Calculated properties

When monoclinic S1 Te1 Ti1 [P2₁/m] is calculated with r2SCAN+D4, the total magnetic moment per atom is 0.0 μB/atom.